First-principles data

compound	space group	case	method	remark	association energy for Os vacancy and 2 × Os on Al's site (isolated defects minus complex) [eV]
tetragonal Os$_{2}$Al$_{3}$	I4/mmm	Os_Al–V_Al defect complex	DFT (r2SCAN)	not checked against measurements; its lowest form is Os vacancy plus 2 × Os on Al's site; uses lower magnetic states in which it wasn't relaxed	1.25